DFT results

According to r²SCAN+rVV10, a gain peak (mostly the Ge-H stretch of GeH3 bonded to Ge) in the infrared difference spectrum (after less before, reacting groups only, field normal to the surface, 20 cm-1 line width) of the step Ge2H6(g) → GeH3* + GeH3* (at two bonded surface atoms (bare Ge and bare Ge)) on Si(110) slab with H atoms on the remaining surface sites (1.3 nm² supercell) (remark: not checked against measurements; the product may have lower forms) has an integrated absorption intensity A gained per cell, as for one IR line of equal height of 4.7 km/mol. According to r²SCAN+rVV10, a gain peak (mostly the antisymmetric deformation of CH3 bonded to N; the lower in wavenumber of 2 such) in the infrared difference spectrum (after less before, reacting groups only, field normal to the surface, 20 cm-1 line width) of the step S-H* + Hf(NMe2)4 → S-Hf(NMe2)3* + HNMe2 on Ge(100)-2×1 saturated with one SH and one H per dimer (SH groups aligned on one side of the row) (1.3 nm² supercell) (remark: not checked against measurements; the product may have lower forms) has an integrated absorption intensity A gained per cell, as for one IR line of equal height of 9.4 km/mol.